rock-salt CaO (Fm-3m), at 4 GPa; GW (G0W0@PBE); theoretical minimum direct band gap 6.360 eV; vs measured: CaO (NaCl structure, Fm-3m) at ambient pressure: smallest direct gap = 6.88 eV (2 K, at X)